| formula | symmetry | system | theory | result | expt. |
|---|---|---|---|---|---|
| wurtzite-kesterite Ag$_{2}$ZnSiS$_{4}$ | - | +3% uniaxial strain along [010] | SCAN0 | theoretical E$_{g}$ (direct) 3.946 eV | unstrained Ag2ZnSiS4 (monoclinic, Pc): band gap = 3.28 eV (direct) |
| P4SO6 | P21/c | at 2 GPa | HSE06+D3(BJ) | theoretical E$_{g}$ (direct) 4.273 eV; harmonic mean of the directional hole effective masses 0.713 m_0 | - |